- gas-phase dissociative electron attachment e⁻ + NbO(OH)(OiPr)2 → NbO(OiPr)2 + OH⁻: r2SCAN-D4//ωB97X-D3(BJ) (remark: not checked against measurements) thermochemical threshold energy at 0 K 3.46 eV